First-principles data

LaSbO (space group C2/m)
functional: r2SCAN
sunlight absorbed by an opaque piece: 52 %
daylight through a 10 nm film: 48 %
width of hyperbolic range: 0.99 eV
mean interband ε2 from 800 to 2500 nm: 26